DFT results

- CaFeCoSi2 in I-4m2, no. 119: r²SCAN elastic constant (C11) 218 GPa, elastic constant (C12) 62.8 GPa, elastic constant (C13) 60.2 GPa, elastic constant (C33) 145 GPa, elastic constant (C44) 84.0 GPa, elastic constant (C66) 76.2 GPa
- monoclinic Y$_6$SiSe$_2$S$_3$ in C2/m, no. 12: r²SCAN absorption of a small sphere in water (400 to 700 nm) 23 μm²/μm³, absorption of a small sphere in water (700 to 1350 nm) 22 μm²/μm³
- orthorhombic Al$_2$Ca$_8$Si in Immm, no. 71: r²SCAN formation energy -0.19 eV/atom
- orthorhombic GaNiPr in Pnma, no. 62: r²SCAN volume 19.2 Å³/atom
- orthorhombic ordered Hf$_{0.5}$Ti$_{0.5}$W$_7$ in Cmmm, no. 65: r²SCAN permittivity at 633 nm (ε1) -1.9, permittivity at 633 nm (ε2) 25
- monoclinic Au$_5$Ag$_5$Cu$_2$ in C2/m, no. 12: r²SCAN theoretical band gap with spin-orbit coupling 0.00 eV
- triclinic C$_{12}$H$_{28}$N$_6$NiS$_2$ in P$\bar{1}$, no. 2: HSE06 theoretical band gap 4.58 eV
- monoclinic Mn$_3$Ca$_8$N$_8$ in C2/m, no. 12: r²SCAN (remark: metallic, and in good metals electrons carry most of the heat) bulk over shear modulus 1.71, longitudinal sound speed 6.59 km/s, transverse sound speed 3.78 km/s, mean sound speed 4.19 km/s, Debye temperature 495 K, minimum lattice thermal conductivity 1.2 W/(m K)
- tetragonal Zn$_3$Pt$_4$Ca$_2$Ge in P$\bar{4}$m2, no. 115: r²SCAN states at Fermi level with spin-orbit coupling 0.34 per eV per atom
- triclinic CaPS$_4$ in P$\bar{1}$, no. 2: r2SCAN+rVV10 hole density of states mass 9.2 m_e, effective density of valence states at 300 K 7e+20 per cm³, distance to the next valence band 0.07 eV
- orthorhombic In$_2$PdSc in Cmcm, no. 63: r²SCAN colour CIELAB (L*) 77, colour CIELAB (a*) -2, colour CIELAB (b*) 2, colour CIELAB (C*) 2
- monoclinic C$_6$H$_5$N$_5$ in Cc, no. 9: r2SCAN+rVV10 hole mass (at 5° from c) 2.8 m_e, hole mass (along b) 17 m_e, hole mass (at 5° from the normal to the bc plane) 33 m_e